HSE06+D3 predicts that BSe (boron monoselenide) [P-3m1] has a calculated smallest direct gap of 4.146 eV.